Crystal	System	Theory	Remark	Result
amorphous Ga2O3	Ga atom (bonded to 4 O at 1.82 to 1.89 Å) (the lower in coupling of 2 such), defect-free, quenched sample 3	LAK on r2SCAN geometries	such values missed their lab check; a learned potential made the glass	quadrupole coupling C_Q of ⁷¹Ga -17.5 MHz
diffusion of the Si self-interstitial along the (112)[1-10] symmetric tilt grain boundary in C11b WSi2	-	GGA-PBEsol	not checked against measurements	migration barrier (along [1-10]) 1.67 eV; migration barrier (along [11-1]) 1.20 eV; migration barrier in the easiest direction minus the bulk's 0.77 eV; migration barrier in the easiest direction minus the bulk's, plus the segregation energy -4.21 eV
reaction Al(acac)(CH3)2* → Al(CH3)2* + acac* on Mo(321)	acac: acetylacetonate	RPBE//rev-vdW-DF2	the barrier may be far too high, as the path may not begin at the reactant's lowest pose	activation barrier from the adsorbed reactant 0.91 eV; energy of the transition state relative to the gas-phase reactant -0.55 eV
wurtzite AlN	nitrogen monovacancy neighboring hydrogen at an interstitial site, charge -1, spin 1/2, about C1 symmetry, nucleus: Al with 4 N at 1.87 to 1.89 Å, 3.08 Å from the atom with the most spin	HSE	-	quadrupole coupling eQVzz/h of ²⁷Al 0.92 MHz; field-gradient asymmetry η 0.06; net spin on the atom (in its Voronoi cell) 0.009 electrons; net s spin on the atom (in its PAW sphere) 0.002 electrons; net p spin on the atom (in its PAW sphere) 0.004 electrons; net d spin on the atom (in its PAW sphere) 0.001 electrons